Simulation summary

HISS run on Ga-site Sn with added F close to the a-HfO2/a-InGaZnO4 interface, z = 6.2 Å into amorphous InGaZnO4, with z = 0 at interface 1 (remark: one site in one model; not checked against measurements) finished: E_reaction (passivation, F2 reservoir) at EF = E_midgap of amorphous InGaZnO4, negative for exothermic = -1.51 eV, energy of reaction for passivation from HF with 1/2 H2 given off, Fermi energy at midgap of amorphous InGaZnO4 (negative = exothermic) = 1.53 eV
hybrid DFT (HSE06) run on O vacancy with added F near the interface of nitrided SiO2 on the polar faces of 4H-SiC, depth 0.9 Å in the nitrided amorphous SiO2 from interface 1 with the Si-face (0001) 4H-SiC (remark: one site in one model; not checked against measurements) finished: defect passivation energy (products minus reactants) for a molecular F2 reservoir, with EF midway between the VBM and CBM of 4H-SiC = -4.35 eV, passivation reaction energy (negative if exothermic) from HF, releasing 1/2 H2, Fermi level at mid-gap of 4H-SiC = -1.44 eV
DFT (r2SCAN) run on F-decorated V_N near the interface between Si3N4 and the polar GaN surfaces, 3.4 Å inside the a-Si3N4 layer, measured from interface 1 with the Ga-face (0001) of GaN (remark: one site in one model; not checked against measurements) finished: ΔE(passivation) with F2 molecules as the source or sink of atoms, for εF at midgap in GaN (negative values exothermic) = -4.41 eV, reaction energy of passivation by HF with 1/2 H2 released (negative if exothermic), EF at mid-gap of GaN = -1.59 eV